{"compound": "SrNi2As2", "space_group": "I4/mmm", "method": "r2SCAN", "heat of formation [eV/atom]": -0.7}
{"compound": "Tc2Al", "space_group": "I4/mmm", "method": "r2SCAN", "heat of formation [eV/atom]": -0.5}
{"compound": "Cs2NaCrP2", "space_group": "Ibam", "method": "r2SCAN+rVV10", "heat of formation [eV/atom]": -0.5}
{"compound": "K2AsO2(N3)", "space_group": "Ama2", "method": "r2SCAN+rVV10", "heat of formation [eV/atom]": -0.9}
{"compound": "Zn3MnSe4", "space_group": "P-43m", "method": "r2SCAN+rVV10", "heat of formation [eV/atom]": -0.8}
{"compound": "Pb2LuTaO6", "space_group": "R3", "method": "r2SCAN", "heat of formation [eV/atom]": -2.6}
{"compound": "BeMnAlO4", "space_group": "Pnma", "method": "r2SCAN+U", "heat of formation [eV/atom]": -2.8}
{"compound": "Cs2Ag2F5", "space_group": "P4/mmm", "method": "r2SCAN", "heat of formation [eV/atom]": -2.1}